When a (100)-oriented Ge1 O4 Sn1 surface in #65 (film 6.5 angstroms in thickness) is calculated with RPBE (remark: doubtful: it includes the strain energy of another functional's geometry), the surface energy σ is 0.6 J/m².

We ran DFT (PBE) on a (11-20)-oriented Ag1 Br1 Cl1 Na1 surface in #160 (film 8.1 angstroms in thickness) (remark: doubtful: it includes the strain energy of another functional's geometry) and found that its surface energy σ is 0.2 J/m².

When a (11-20)-oriented Ga1 In1 O4 Zn1 surface in #160 (film 8.3 angstroms in thickness) is calculated with DFT (PBE) (remark: doubtful: it includes the strain energy of another functional's geometry), the surface energy σ is 0.9 J/m².

When the (11-20) surface of CdHgSSe in R3m (6.4 Å film) is calculated with DFT (PBEsol), the surface energy σ is 0.3 J/m².

We ran DFT (PBEsol) on a (110)-oriented Pb6 S5 Se1 surface in #10 (film 11.1 angstroms in thickness) (remark: doubtful: it includes the strain energy of another functional's geometry) and found that its surface energy σ is 0.5 J/m².

We ran DFT (LDA) on a (010)-oriented Hf1 O2 surface in #29 (film 15.2 angstroms in thickness) (remark: doubtful: it includes the strain energy of another functional's geometry) and found that its surface energy σ is 2.2 J/m².

When the (10-10) surface of PbSnS2 in R-3m (8.3 Å film) is calculated with LAK (remark: doubtful: it includes the strain energy of another functional's geometry), the surface energy σ is 0.2 J/m².

We ran DFT (PBEsol) on a (100)-oriented Mg2 N4 Si1 Sn1 surface in #82 (film 9.4 angstroms in thickness) and found that its surface energy σ is 2.9 J/m².

We ran MACE-MPA-0 (machine-learned potential) on the (100) surface of Ba3Al2Si2 in Immm (6.4 Å film) and found that its surface energy σ is 0.7 J/m².

When a (111)-oriented α-W surface (film 4.6 angstroms in thickness) is calculated with DFT (PBE), the surface energy σ is 3.5 J/m². As measured, W (bcc, Im-3m) has a mean surface energy of 2.8 J/m².

We ran PET-OMat-S (machine-learned potential) on a (010)-oriented Al1 N3 Sc2 surface in #15 (film 13.9 angstroms in thickness) and found that its surface energy σ is 2.4 J/m².

We ran DFT (PBE) on a (10-11)-oriented N3 Ta2 V1 surface in #189 (film 9.6 angstroms in thickness) (remark: doubtful: it includes the strain energy of another functional's geometry) and found that its surface energy σ is 2.4 J/m².

We ran vdW-DF-cx on a (100)-oriented Mo1 W1 surface in #12 (film 4.4 angstroms in thickness) (remark: doubtful: it includes the strain energy of another functional's geometry) and found that its surface energy σ is 3.5 J/m².

We ran DFT (PBE) on a (100)-oriented D022 TaGa3 surface (film 7.7 angstroms in thickness) and found that its surface energy σ is 1.4 J/m².

We ran PET-OMat-S (machine-learned potential) on the (11-20) surface of AuCuSn2 in P-3m1 (4.3 Å film) and found that its surface energy σ is 0.6 J/m².

We ran DFT (PBEsol) on the (100) surface of La3Sc in Imm2 (3.6 Å film) and found that its surface energy σ is 1.0 J/m².

When a (010)-oriented Ir1 Si2 Ti1 surface in #26 (film 9.3 angstroms in thickness) is calculated with PET-OMAD-S (machine-learned potential), the surface energy σ is 1.6 J/m².

We ran MACE-MPA-0 (machine-learned potential) on a (001)-oriented B1 TaC surface (film 4.5 angstroms in thickness) and found that its surface energy σ is 2.0 J/m². In the lab, TaC (phase not stated) shows a mean surface energy of 1.29 J/m² (1373 K).

When a (100)-oriented Li1 Sb1 Te2 surface in #113 (film 3.7 angstroms in thickness) is calculated with rev-vdW-DF2 (remark: doubtful: it includes the strain energy of another functional's geometry), the surface energy σ is 0.5 J/m².

When a (11-20)-oriented Ag1 F2 Li1 surface in #194 (film 4.4 angstroms in thickness) is calculated with DFT (PBEsol), the surface energy σ is 0.6 J/m².

We ran RPBE on a (11-20)-oriented As2 In5 N1 P2 surface in #160 (film 6.2 angstroms in thickness) (remark: doubtful: it includes the strain energy of another functional's geometry) and found that its surface energy σ is 0.4 J/m².

When a (10-10)-oriented dhcp K surface (film 4.1 angstroms in thickness) is calculated with PET-OMAD-S (machine-learned potential), the surface energy σ is 0.1 J/m². When K (Im-3m) is measured, the mean surface energy is 0.12 J/m².

We ran DFT (r2SCAN) on a (100)-oriented rutile TiO2 surface (film 11.5 angstroms in thickness) and found that its surface energy σ is 1.0 J/m². Experiment gives TiO2 (rutile, P42/mnm) a mean surface energy of 2.2 J/m² (surface enthalpy).

We ran PET-MAD-S 1.6+D3(BJ) (machine-learned potential) on a (100)-oriented α-cristobalite GeO2 surface (film 9.9 angstroms in thickness) and found that its surface energy σ is 0.6 J/m².